orthorhombic perovskite PrInO3, point defect In_i
functional: r2SCAN with HSE06 band edges
remark: further charges may be stable
zero-phonon transition energy for hole capture by the q = +1 defect: 2.81 eV
structural relaxation energy after a defect of charge +1 captures a hole: 1.07 eV
avg. phonon energy (h⁺ capture at q = +1): 46 meV
ΔEb (classical, nonradiative hole capture, q = +1): 0.70 eV
peak emission energy Eem for hole capture at charge +1 (if radiative): 1.73 eV
emission linewidth at 300 K for hole capture by the +1 charge state: 0.62 eV

langasite-type La3Ga5SnO14, point defect N_O, on the 6g position, fractional coordinates 0.08, 0.23, 0.76
functional: r2SCAN with HSE06 band edges
remark: By its imaginary polar vibration the perfect crystal would distort at 0 K, and these numbers are for the undistorted form
zero-phonon energy for electron capture at a centre of charge 0: 2.86 eV
reorganization energy for electron capture by the q = 0 defect: 1.60 eV
mean phonon energy Eph for capture of an electron by the 0 charge state: 42 meV
classical ΔEb for nonradiative electron capture at charge 0: 0.25 eV
luminescence peak if a centre of charge 0 captures an electron radiatively: 1.26 eV
PL FWHM (300 K, electron capture, initial charge 0): 0.74 eV

Mg2Te2O7 (Cm, No. 8), point defect Cl_O, site 4b, x/a = 0.39, y/b = 0.19, z/c = 0.68
functional: r2SCAN with HSE06 band edges
zero-phonon energy for electron capture at a centre of charge 0: 2.29 eV
reorganization energy for electron capture by the q = 0 defect: 1.45 eV
mean phonon energy Eph for capture of an electron by the 0 charge state: 51 meV
classical ΔEb for nonradiative electron capture at charge 0: 0.12 eV
luminescence peak if a centre of charge 0 captures an electron radiatively: 0.84 eV
PL FWHM (300 K, electron capture, initial charge 0): 0.74 eV

alpha-Si3N4, point defect Cr_i
functional: r2SCAN with HSE06 band edges
remark: further charges may be stable
zero-phonon energy for electron capture at a centre of charge +2: 4.08 eV
reorganization energy for electron capture by the q = +2 defect: 1.03 eV
mean phonon energy Eph for capture of an electron by the +2 charge state: 64 meV
lower-bound Huang-Rhys factor for capture of an electron by the defect with charge +2: 16.1
classical ΔEb for nonradiative electron capture at charge +2: 2.25 eV
luminescence peak if a centre of charge +2 captures an electron radiatively: 3.04 eV

CuBS2 (I-42d), Cr on Cu's site
functional: r2SCAN with HSE06 band edges
zero-phonon energy for electron capture at a centre of charge +1: 1.51 eV
reorganization energy for electron capture by the q = +1 defect: 0.12 eV
mean phonon energy Eph for capture of an electron by the +1 charge state: 50 meV
lower-bound Huang-Rhys factor for capture of an electron by the defect with charge +1: 2.3
classical ΔEb for nonradiative electron capture at charge +1: 4.12 eV
luminescence peak if a centre of charge +1 captures an electron radiatively: 1.39 eV

Ag6W3O8(TeO3)4 (C2/c, No. 15), point defect Te_W, Wyckoff position 8f (0.16, 0.31, 0.34)
functional: r2SCAN with HSE06 band edges
zero-phonon energy for electron capture at a centre of charge -1: 2.17 eV
reorganization energy for electron capture by the q = -1 defect: 1.18 eV
mean phonon energy Eph for capture of an electron by the -1 charge state: 52 meV
classical ΔEb for nonradiative electron capture at charge -1: 0.21 eV
luminescence peak if a centre of charge -1 captures an electron radiatively: 0.99 eV
PL FWHM (300 K, electron capture, initial charge -1): 0.67 eV

huntite CaMg3(CO3)4, point defect V_Ca
functional: r2SCAN with HSE06 band edges
remark: further charges may be stable
zero-phonon energy for electron capture at a centre of charge -1: 4.54 eV
reorganization energy for electron capture by the q = -1 defect: 1.27 eV
mean phonon energy Eph for capture of an electron by the -1 charge state: 104 meV
lower-bound Huang-Rhys factor for capture of an electron by the defect with charge -1: 12.3
classical ΔEb for nonradiative electron capture at charge -1: 2.10 eV
luminescence peak if a centre of charge -1 captures an electron radiatively: 3.27 eV

KTbS2 (R-3m, No. 166), point defect Mg_Tb
functional: r2SCAN+rVV10 with HSE06 band edges
zero-phonon energy for electron capture at a centre of charge 0: 2.57 eV
reorganization energy for electron capture by the q = 0 defect: 0.89 eV
mean phonon energy Eph for capture of an electron by the 0 charge state: 26 meV
lower-bound Huang-Rhys factor for capture of an electron by the defect with charge 0: 34.8
classical ΔEb for nonradiative electron capture at charge 0: 0.79 eV
luminescence peak if a centre of charge 0 captures an electron radiatively: 1.68 eV